Computed values

| formula | symmetry | functional | g(E_F) [per eV per atom] |
|---|---|---|---|
| Sc11Ag4Al9 | Cmmm | r2SCAN | 0.55 |
| Al4 Cu2 Zr1 | P21/m | r2SCAN | 0.16 |